Simulation summary

## VAgLiKO4 (space group I-4)
LAK results
remark: doubtful: it includes the strain energy of another functional's geometry
ΔE_mix vs. I-42m KAg2VO4 and I-42m KLi2VO4: -19.65 meV/atom

## K2Li3AgV2O8 (space group P-4)
HSE06 results
ΔE_mix vs. I-42m KAg2VO4 and I-42m KLi2VO4: -2.758 meV/atom